GGA-PBEsol predicts that NiPdSi4 (space group R-3m) has an atomic volume of 14.5 A^3/atom.
GGA-PBE predicts that chalcopyrite copper gallium ditelluride (space group I-42d) (uniaxial strain ∥ [001]: -1.5%) has a strain averaged over the two transverse directions of 0.533 %.
PBE+D3(BJ) gives TiAsCl (space group P3m1) (+1% biaxial strain in (0001), no Poisson relaxation) a strain energy per atom of 1.257 meV per atom and a half-trace of the in-plane stress tensor (compression negative) of 1.236 GPa.
r²SCAN predicts that CuAgPd2 (space group Fm-3m) (remark: doubtful) has an electronic density of states near the Fermi level (within about 0.2 eV) of 0.398 states/eV per atom.
r²SCAN predicts that GaInSc2O6 (space group R3) (uniaxial strain ∥ [1-100]: -1.5%) has a lattice parameter along the a axis of 5.236 angstrom, a c of 14.23 angstrom, a calculated density of 5.406 g/cm³, a nearest-neighbor distance averaged over all atoms of 2.015 angstrom, a minimum first-shell coordination distance d_min of Ga of 1.950 angstrom and a d_max from Ga to its first coordination shell of 2.100 angstrom.
PET-OMAD-S+D3(BJ) (machine-learned potential) predicts that Hg2CdSeTe2 (space group P3m1) (sheared by +3.6% between the [1-100] and [11-20] axes) has a minimum optical phonon frequency ω_min at the Γ point (imaginary modes negative) of 12.65 1/cm.
GGA-PBEsol predicts that Ti2AgZn (space group P4/mmm) has an atomic volume of 15.6 A^3/atom.
GGA-PBEsol gives ordered W0.6Mo0.4Si2 (space group C2/m) a minimum first-shell coordination distance d_min of W of 2.605 angstrom and a d_max from W to its first coordination shell of 2.619 angstrom.
SevenNet-0 (machine-learned potential) gives ZrAl2CaO6 (space group P4/mmm) (remark: without LO-TO splitting) a highest-frequency Γ mode without LO–TO splitting of 835 1/cm.
GGA-PBE gives In2GaAlSb4 (space group P3m1) (-3.6% biaxial strain in the (11-20) plane, other dimensions held) a computed band gap Eg of 0.00 eV.
SCAN predicts that LaGeNO2 (space group I212121) (remark: doubtful: it includes the strain energy of another functional's geometry) has a formation energy per atom of -2.07 eV atom⁻¹.
LDA gives AlInCdO4 (space group R3m) (remark: without LO-TO splitting) a highest-frequency Γ mode without LO–TO splitting of 690 1/cm.
GGA-PBE predicts that Al3Ga2InN6 (space group Cm) has a minimum first-shell coordination distance d_min of In of 2.102 angstrom and a d_max from In to its first coordination shell of 2.151 angstrom.
optB88-vdW predicts that Ge3Hf3N8 (space group Pm) (remark: doubtful) has an orientationally averaged effective hole mass (harmonic average) of 1.417 m_0.
PET-OMat-S (machine-learned potential) predicts that NiPdSi2 (space group Pmn21) (sheared by +1.8% between the [001] and [100] axes) has a strain energy per atom of 1.173 meV per atom and a σ_shear of 1.501 GPa.
rev-vdW-DF2 predicts that MnSbTe3 (space group C2/m) has a calculated density of 6.381 g/cm³, a nearest-neighbor distance averaged over all atoms of 2.727 angstrom, a lattice parameter along the a axis of 7.313 angstrom, a b-axis length of 12.37 angstrom, a c of 6.763 angstrom and a lattice angle β of the conventional cell of 107.8 °.